Simulation summary

crystal & space group & system & observed & functional & remark & result \\
\hline
trigonal Ba3MgTa2O9 & P-3m1 & - & - & DFT-HSE06 & - & energy of formation -3.12 eV per atom \\
TlCu3Se2 & C2/m & +3% biaxial strain in the (001) plane & - & PET-MAD-S 1.6 (machine-learned potential) & - & volume 20.1 Å³ per atom \\
orthorhombic Ti4Ga3Al & Pmm2 & - & - & DFT-PBEsol & - & elastic Debye temperature 445.9 K \\
monoclinic TaTiSi4 & P2/c & biaxial ε∥ = +0.75%, (100) plane & - & DFT-r2SCAN & - & lattice constant a 4.785 Å; lattice constant b 8.354 Å; lattice constant c 4.954 Å; density 6.577 g/cm³; mean distance to the nearest neighbour 2.541 Å; shortest distance from Ta to its first shell of neighbours 2.588 Å \\
rhombohedral Ba2Pd6GaAs & R-3m & - & - & DFT-HSE06 & - & shear modulus (Hill average) 22.13 GPa; Young's modulus (Hill average) 60.86 GPa; elastic constant C11 126.9 GPa; elastic constant C12 61.96 GPa; elastic constant C13 63.86 GPa; elastic constant C33 100.3 GPa \\
cubic Rn & Im-3m & at 6 gigapascals & - & LDA+SOC & - & volume 40.3 Å³ per atom \\
NiGe & P213 & -2% uniaxial strain along [111] & - & DFT-PBEsol & doubtful: the average over energy may be far from the value at the Fermi level itself, and can even change the other way & density of states within about 0.2 eV of the Fermi level 0.409 states/eV per atom \\
C3Si & Pmma & +3% biaxial strain in the (001) plane & - & DFT-HSE06 & - & computed band gap 1.66 eV \\
brownmillerite Ba2In2O5 & - & - & - & SCAN & - & mean electron mass 0.27 electron masses \\
trigonal CrW3C2N2 & P3m1 & - & - & DFT-HSE06 & - & elastic constant C33 900.7 GPa; elastic constant C44 298.1 GPa; Poisson's ratio (Hill average) 0.215; longitudinal speed of sound in a polycrystal 7.472 km/s; transverse speed of sound in a polycrystal 4.504 km/s; elastic Debye temperature 698.0 K \\
Ir4CoAl5 & P4/mmm & +2.4% biaxial strain in the (001) plane & - & MN15-L & - & density of states within about 0.2 eV of the Fermi level 0.204 states/eV per atom; spin polarisation near the Fermi level 17.04 %; largest spin moment on one atom 0.920 μB \\
HgTe & P63/mmc & - & HgTe (F-43m): band gap = 0.0 eV (300 K) & HSEsol & - & computed band gap 0.00 eV \\
tetragonal Ta4N5 & I4/m & ε_[100] = -3%, uniaxial & - & CHGNet 0.3.0 (machine-learned potential) & - & volume 11.3 Å³ per atom \\
tetragonal FeCu4S5 & I-4 & - & - & MACE-MPA-0 (machine-learned potential) & - & shear modulus (Hill average) 20.64 GPa; Young's modulus (Hill average) 56.67 GPa; elastic constant C11 96.65 GPa; elastic constant C12 60.20 GPa; elastic constant C13 66.61 GPa; elastic constant C33 89.60 GPa \\
cubic BN & F-43m & shear strain of +1.2% between the [110] and [001] directions & unstrained BN (cubic, F-43m): refractive index = 2.12 & DFT-r2SCAN & - & onset of strong absorption (10 per μm) 9.513 eV; reflectance at 589 nm 12.74 %; refractive index at 589 nm 2.110; extinction coefficient at 589 nm 0.000; refractive index at 193 nm 2.335; extinction coefficient at 193 nm 0.000 \\
CaB2S4 & I4/m & - & - & RPA@r²SCAN & - & energy of formation -1.10 eV per atom \\